Simulation summary

Within r2SCAN+rVV10, Ba2AgN (Cmcm) is found to have a ρλ along the worst axis of 389 ×10⁻¹⁶ Ω m².

intermetallic BaRhIn<sub>3</sub>Sn (Pmma) was studied in r2SCAN, where its ρλ along the worst axis equals 32.2 ×10⁻¹⁶ Ω m².

Y2Al2Ge3 (C2/m) was studied in r2SCAN, where its ρλ along the worst axis equals 42.0 ×10⁻¹⁶ Ω m².

Nb3In (P4/mmm) was studied in r2SCAN, where its ρλ along the worst axis equals 20.4 ×10⁻¹⁶ Ω m².

Within r2SCAN, the calcium manganese iron arsenide CaMnFeAs<sub>2</sub> (I-4m2) is found to have a ρλ along the worst axis of 477 ×10⁻¹⁶ Ω m².

Sr2Pt4Ge3As (P-4m2) was studied in r2SCAN, where its ρλ along the worst axis equals 74.7 ×10⁻¹⁶ Ω m².

Hf<sub>4</sub>AlGeC<sub>2</sub> (P-6m2) was studied in r2SCAN, where its ρλ along the worst axis equals 23.1 ×10⁻¹⁶ Ω m².

intermetallic Ni<sub>2</sub>Pt<sub>9</sub>Zn (P4/mmm) was studied in r2SCAN, where its ρλ along the worst axis equals 13.0 ×10⁻¹⁶ Ω m².

Within r2SCAN, intermetallic Sr<sub>2</sub>Ir (C2/m) is found to have a ρλ along the worst axis of 46.1 ×10⁻¹⁶ Ω m².

Sr3Mg2Bi4 (C2/m) was studied in r2SCAN+rVV10, where its ρλ along the worst axis equals 272 ×10⁻¹⁶ Ω m².

Within r2SCAN, the titanium nitride Ti<sub>4</sub>N<sub>3</sub> (I4/mmm) is found to have a ρλ along the worst axis of 16.7 ×10⁻¹⁶ Ω m².

Fe<sub>2</sub>GeP (P2<sub>1</sub>/c) was studied in r2SCAN, where its ρλ along the worst axis equals 44.9 ×10⁻¹⁶ Ω m².

Within r2SCAN, intermetallic Mg<sub>2</sub>InGa<sub>6</sub> (Immm) is found to have a ρλ along the worst axis of 20.0 ×10⁻¹⁶ Ω m².

Within r2SCAN, Pd2Se3 (R-3c) is found to have a ρλ along the worst axis of 20.3 ×10⁻¹⁶ Ω m².

Within r2SCAN, intermetallic PdPt<sub>2</sub>In<sub>2</sub> (C2/c) is found to have a ρλ along the worst axis of 21.1 ×10⁻¹⁶ Ω m².

intermetallic SrNi<sub>2</sub>Pt<sub>3</sub> (P6/mmm) was studied in r2SCAN, where its ρλ along the worst axis equals 20.5 ×10⁻¹⁶ Ω m².